Within PBE0-D3(BJ)//ωB97X-D3(BJ), the association complex formed by HfH3F and BH3 in the gas phase before they exchange ligands to yield HfH4 and BH2F (total electron spin 0) (remark: not checked against measurements) is found to have an enthalpy relative to the separated reactants at 298 K of -248.3 kJ mol⁻¹.
an intermediate of the gas-phase reaction Hf(CH3O)(MeCp)2(CH3) + HOSiH2OSiH2OH → Hf(OSiH2OSiH2OH)(CH3O)(MeCp)2 + CH4 (singlet, whose only reacting bonds are the old H-O and the new H-C, off the path; path: direct proton transfer from the second OH; second reactant: a molecular model of a pair of neighbouring silanols; surface modeled: silica) was studied in ωB97M-V//ωB97X-D3(BJ) (remark: not checked against measurements), where its enthalpy relative to the separated reactants at 298 K equals -222.0 kJ mol⁻¹.